Computed values

Calculations on orthorhombic ordered Ge1.5Si1.5C2 (Imm2) (under +0.75% shear between [010] and [100]) with OFR2 yield a calculated band-gap energy of 0.00 eV. With HISS, we obtain for hexagonal Y3MnAl3SiGe (P-6) (ferromagnetic (0001) sheets with alternating magnetization) a calculated band-gap energy of 0.00 eV. Calculations on tetragonal NbGe2 (niobium digermanide) (I4/mmm) ((001) plane strained biaxially by +1.5%) with HISS yield a calculated band-gap energy of 0.00 eV. When unstrained NbGe2 (phase not stated) is measured, the band gap is 0 eV (metallic, no gap). With DFT (PBEsol), we obtain for tetragonal ordered ZrVSi0.5Ge0.5 (I4mm) a calculated band-gap energy of 0.00 eV. Calculations on tetragonal Ag2PbSiO4 (I-4) with DFT-LDA yield a calculated band-gap energy of 1.33 eV. Calculations on cubic K2MoO4 (potassium molybdate(VI)) (Fd-3m) (cell parameters taken from Ag2MoO4) with hybrid DFT (HSE06) yield a calculated band-gap energy of 6.45 eV. Calculations on rhombohedral GeSb2S4 (R3m) ((0001) plane strained biaxially by -0.8%) with PBEsol0 yield a calculated band-gap energy of 0.60 eV. With hybrid DFT (HSE06), we obtain for BaCaTe2 (P4/mmm) (on the lattice of BaSrTe2) a calculated band-gap energy of 2.45 eV. Calculations on tetragonal CdIn2GeP4 (I-42m) with GW (G₀W₀@HSE06) yield a calculated band-gap energy of 1.71 eV. With hybrid DFT (HSE06), we obtain for KAlSiO4 (I-4) (-0.5% biaxial strain in the (001) plane) a calculated band-gap energy of 6.43 eV. With DFT (r2SCAN), we obtain for monoclinic Ca5MgTe5S (Cm) ((100) plane strained biaxially by -1.5%) a calculated band-gap energy of 1.91 eV. Calculations on hexagonal ordered Rb2K0.5Na0.5Bi (P-6m2) with hybrid DFT (HSE06) yield a calculated band-gap energy of 0.31 eV. Calculations on monoclinic KLu2NbO6 (P2_1/c) with DFT (r2SCAN) yield a calculated band-gap energy of 3.77 eV. Calculations on orthorhombic In5AlP3Sb3 (Amm2) (cell parameters taken from In5AlAs3Sb3) with HSE03 yield a calculated band-gap energy of 0.00 eV. Calculations on rhombohedral KNa2YCl6 (R3) ((0001) plane strained biaxially by +3%) with hybrid DFT (HSE06) yield a calculated band-gap energy of 6.62 eV. With DFT (PBEsol), we obtain for trigonal Cd5PbS3Se3 (P3m1) a calculated band-gap energy of 0.90 eV. With HISS+SOC, we obtain for Mg3NbAu4 (P4/mmm) (+1% biaxial strain in the (001) plane) a calculated band-gap energy of 0.00 eV. Calculations on tetragonal Ta2Ir (I4/mmm) (-2% [001] uniaxial strain) with DFT (PBEsol) yield a calculated band-gap energy of 0.00 eV. Calculations on trigonal Hf6PdSn (P3) with hybrid DFT (HSE06) yield a calculated band-gap energy of 0.00 eV. With MN12-SX, we obtain for ThSi2-type yttrium disilicide (I4_1/amd) ((110) plane strained biaxially by +0.5%) a calculated band-gap energy of 0.00 eV. Experimentally, unstrained YSi2 (phase not stated) has a band gap of 0 eV (metallic, no gap). Calculations on Cr3C2 (P4/mbm) (+1.5% biaxial strain in the (110) plane, other dimensions held) with rSCAN yield a calculated band-gap energy of 0.00 eV. As measured, unstrained Cr3C2 (Pnma) has a band gap of 0 eV (metallic, no gap). With hybrid DFT (HSE06), we obtain for tetragonal AgCuAl2S4 (I-42m) (at p = 5 GPa) a calculated band-gap energy of 2.88 eV. Calculations on tetragonal Bi2O2Se (bismuth oxyselenide) (I4/mmm) (-1.5% [100] uniaxial strain) with LAK yield a calculated band-gap energy of 0.87 eV. Calculations on orthorhombic MnFe3PtNi (Pmm2) with hybrid DFT (HSE06) yield a calculated band-gap energy of 0.00 eV. Calculations on CdGeSe (P3m1) with hybrid DFT (HSE06) yield a calculated band-gap energy of 0.00 eV. With DFT-LDA, we obtain for wadsleyite-type zinc orthosilicate ((001) plane strained biaxially by -1.5%) a calculated band-gap energy of 2.58 eV. Experimentally, unstrained Zn2SiO4 (willemite, R-3) has a band gap of 5.4 eV. Calculations on orthorhombic CrAl2 (Pnma) (ferromagnetic order) with DFT (PBEsol) yield a calculated band-gap energy of 0.00 eV. With DFT-LDA, we obtain for rhombohedral VS2H (R3m) (+1% [1-100] uniaxial strain) a calculated band-gap energy of 0.93 eV. Calculations on monoclinic PbH4 (C2/c) with HSE06+D3(BJ) yield a calculated band-gap energy of 4.86 eV. Calculations on hexagonal GaAs (gallium(III) arsenide) (P6_3/mmc) with optB88-vdW yield a calculated band-gap energy of 0.00 eV. Experimentally, GaAs (phase not stated) has a band gap of 1.4 eV (cesiated surface). With DD-r2SCANH, we obtain for trigonal Al5InP2As4 (P3m1) (-1% [1-100] uniaxial strain) a calculated band-gap energy of 1.48 eV. Calculations on Ge2Te5 (C2/m) with hybrid DFT (HSE06) yield a calculated band-gap energy of 0.72 eV.